Calculated properties

Compound  Symmetry  Case  Method  Result  measured
Ba$_5$HSb$_3$  I4/mcm, tetragonal  -  HSE06 hybrid DFT  calculated least direct gap 1.51 eV  -
MnTe$_3$V  P$\bar{3}$1c, trigonal  -  r2SCAN meta-GGA  largest atomic moment 4.15 μB; magnetisation 0.54 T; size of the spin polarisation at Fermi level 93 %; lead of parallel spins over the best other order 32 meV per magnetic atom  -
C$_3$H$_9$O$_3$NS  P2$_1$2$_1$2$_1$, orthorhombic  -  r2SCAN+D4  calculated band gap 6.43 eV  -
MgGeAs2  I-42d  (001) surface  r2SCAN+rVV10  surface energy 0.93 J/m²  -
Co$_2$Sn$_{13}$  P$\bar{1}$, triclinic  -  r2SCAN meta-GGA  bulk modulus 54 GPa  -
PtSbTi$_6$ (221) surface  Pm$\bar{3}$, cubic  -  r2SCAN meta-GGA  surface energy 2.06 J/m²  -
rock-salt STh  -  -  r2SCAN meta-GGA  density 9.36 g/cm³; cohesive energy 6.49 eV/atom; states at Fermi level 0.63 per eV per atom  density = 9.5 g/cm³, cohesive energy = 6.55 eV per atom (heat of atomization)
AuIn$_5$Sr$_2$ (110) surface  Cmcm, orthorhombic  -  r2SCAN meta-GGA  surface energy 0.59 J/m²  -